DFT results

crystal	symmetry	system	theory	Bader charge of one Hf atom 3.3 Å from the defect center [e]	Bader charge of one O atom 3.6 Å from the defect center [e]	Bader charge of one Hf atom 3.6 Å from the defect center [e]
monoclinic HfO2	P21/c	Mg on Hf's site next to interstitial H, charge -1	DFT (r2SCAN)	2.63	-1.36	2.64